Simulation summary

| Formula | System | Method | Remark | ΔE_removal at the most favorable site found, with any ligands drawn from the surface [eV] |
|---|---|---|---|---|
| GaN(10-10), starting from the clean surface, with 2.0 N per nm² each exchanged for 3 Br | removal of one surface atom as GaBr3(g), periodic surface cell, 0.99 nm² in area | RPBE//r²SCAN+rVV10 | not checked against measurements; an upper bound | 1.71 |
| O-adsorbed NiSi(010) (14.2 atoms/nm² on the bare surface, Pnma setting with b shortest) | removal of one surface atom as Ni(g), periodic surface cell, 1.13 nm² in area | RPBE//r²SCAN+rVV10 | not checked against measurements; a rebuilt layer, which a real surface needn't reach; an upper bound; the starting surface has a lower form | 4.79 |
| Ge(111):Cl (1 ML Cl on the top Ge atoms) after adsorption of 14.4 O per nm² | removal of one surface atom as GeO(g), periodic surface cell, 1.25 nm² in area | r²SCAN+rVV10 | not checked against measurements; a rebuilt layer, which a real surface needn't reach; an upper bound | 4.96 |
| Br-covered GaAs(110) at a coverage of 8.9 Br atoms/nm², starting from the clean surface | removal of one surface atom as AsBr3(g), periodic surface cell, 1.35 nm² in area | rev-vdW-DF2//r²SCAN+rVV10 | not checked against measurements; a rebuilt layer, which a real surface needn't reach; an upper bound | 3.09 |
| Rh(111) + 24.1 O/nm² (adsorbed on the bare surface) | removal of one surface atom as Rh(g), periodic surface cell, 0.75 nm² in area | r²SCAN+rVV10 | not checked against measurements; a rebuilt layer, which a real surface needn't reach; an upper bound; r2SCAN+rVV10's magnetism here may be an artefact | 6.79 |
| initially bare Si(111), with adatoms and rest atoms (2×2), after adsorbing 2.6 Br per nm² | removal of one surface atom as SiBr4(g), 1.53 nm² cell | HSE06//r²SCAN+rVV10 | not checked against measurements; an upper bound | 4.91 |
| Br-substituted α-Al2O3(1-102) (initially bare, 6.6 O replaced per nm², 2 Br per replaced O) | removal of one surface atom as AlBr3(g), periodic surface cell, 1.22 nm² in area | r²SCAN+rVV10 | not checked against measurements; a rebuilt layer, which a real surface needn't reach; an upper bound | 1.12 |
| Si0.5Ge0.5(100)-(2×1):H surface (one H on each dimer atom) with 19.6 O per nm² then adsorbed | removal of one surface atom as GeH2(g), periodic surface cell, 1.23 nm² in area | r²SCAN+rVV10 | not checked against measurements; a rebuilt layer, which a real surface needn't reach; an upper bound; one random arrangement of the alloy | 3.13 |